HSE06 gives the (010) surface of Li4CuNCl2 (Immm) (14.7 Å film) a computed direct gap Eg,dir of 1.800 eV.
r2SCAN gives a Hg dopant on a Mg site (Hg(Mg)) in wurtzite magnesium telluride (P6₃mc, hexagonal) (1 in every 18 substituted) a substitution energy E_sub of 1.82 eV.
PET-MAD-S 1.6 (machine-learned potential) gives a neutral S vacancy (site 3 of 4) in TaNb2MoS8 (Pmm2) (24-atom cell, from the pure elements) (remark: doubtful: it includes the strain energy of another functional's geometry) a formation energy E_f of 3.20 eV.
PBEsol gives NaH₃ZnO₃ (100) (P4₂bc, tetragonal) (film thickness 10.7 Å) an E_vac − E_VBM of 5.49 eV.
HSE06 predicts that a neutral Te-on-Pd antisite (next to 2 Sb and 4 Te) in Pd2SbTe3 (P-3) (36-atom cell) has a D(E) averaged from about 0.4 eV below to about 0.4 eV above EF of 0.401 states/eV per atom.
LDA gives a neutral missing Tl atom (v(Tl)) in TlCdZrF₇ (thallium cadmium zirconium fluoride) (Cmcm, orthorhombic) (40-atom supercell) a net μ_spin per cell of 1 μ_B and a largest local spin magnetic moment μ_spin of 0.555 μ_B.
vdW-DF3-opt2 gives a neutral S vacancy (site 2 of 3) in InGaS3 (P61) (30-atom cell, from the pure elements) (remark: doubtful: it includes the strain energy of another functional's geometry) a formation energy E_f of 2.16 eV.
rev-vdW-DF2 gives a sheet of Ga2SeS (R3m) (1 layer) (remark: doubtful) an E_vac − E_VBM of 6.35 eV.
vdW-DF-cx gives Al₃BN₂P₂ (112̄0) (P3m1, trigonal) (film thickness 4.9 Å) an E_vac − E_VBM of 5.24 eV.
r2SCAN+rVV10 predicts that a free-standing 2D crystal of MgMn₂Cl₆ (magnesium manganese chloride) (C2/m, monoclinic) (2L) (remark: not the ground state) has a cleavage energy of 0.21 J/m2.
HSE06 predicts that the (010) facet of RbInP (rubidium indium phosphide) (C2/m, monoclinic) (film thickness 6.2 Å) has an E_vac − E_CBM of 2.31 eV.
PBEsol gives Hf₂AgS₄ (hafnium silver sulfide) (Fd3̄m, cubic) a ΔEf of -1.30 eV/atom.
HSEsol gives YbCuAs₂ (ytterbium copper arsenide) (P4/nmm, tetragonal) a D(E) averaged from about 0.2 eV below to about 0.2 eV above EF of 0.453 states/eV per atom.
MS-PBEl gives a neutral Sb-on-P antisite (Sb(P)) in In₃PSb₂ (P3̄m1, trigonal) (relative to the pure elements, supercell of 24 atoms) (remark: doubtful: it includes the strain energy of another functional's geometry) a formation energy E_f of 0.11 eV.
r2SCAN gives SiSn (112̄0) (P6₃mc, hexagonal) (H-capped slab of thickness 8.4 Å) a centre-to-centre vertical distance between the film's highest and lowest atoms other than hydrogen of 6.299 Å and a d_min (non-H atoms only) of 2.585 Å.
BLYP gives Pt substituting for Ni in NiP2 (Pnnm) (1 in 8) (remark: doubtful: it includes the strain energy of another functional's geometry) a substitution energy E_sub of -0.59 eV.
r2SCAN gives a Ge dopant on a Te site (Ge(Te)) in wurtzite cadmium(II) telluride (25% Ge-doped) (remark: doubtful: the k-mesh, or the interpolation on it, may be too coarse) an average bond length at the dopant site (4 nearest neighbors) of 2.753 Å.
r2SCAN predicts that a neutral interstitial H atom (Hᵢ) in BPSe₄ (I4̄, tetragonal) (30-atom supercell) has a greatest distance moved by any host atom of 0.467 Å.
PBEsol gives Ta8Pt (I4/mmm) an elastic modulus C33 of 304.3 GPa, an elastic modulus C44 of 85.51 GPa, a Voigt-Reuss-Hill Poisson ratio ν_VRH of 0.335, a polycrystalline longitudinal sound velocity of 4.350 km/s, a vt (polycrystal) of 2.165 km/s and a θD from the mean sound velocity of 279.8 K.
r2SCAN gives the (100) facet of Mn-Fe-Co compound Mn₂Fe₂Co₃ (Imm2, orthorhombic) (film thickness 6.1 Å) (remark: doubtful) an electron work function of 4.13 eV.
r2SCAN gives Ni6In2N (Fm-3m) a V/N of 11.9 Å^3/atom.
HISS gives the (101̄0) facet of V₂ZnN (vanadium zinc nitride) (P6₃/mmc, hexagonal) (film thickness 5.0 Å) a D(E) averaged from about 0.2 eV below to about 0.2 eV above EF of 0.379 states/eV per atom.
r2SCAN gives a (101̄0) slab of Cs₂CaCdI₆ (cesium calcium cadmium iodide) (about 7 Å thick, with bromine in place of the outermost iodine) an E_vac − E_CBM of 2.37 eV.
r2SCAN gives the Pt-Au-Cu compound Pt₂AuCu₉ (P4/mmm, tetragonal) a D(E) averaged from about 0.4 eV below to about 0.4 eV above EF of 0.311 states/eV per atom.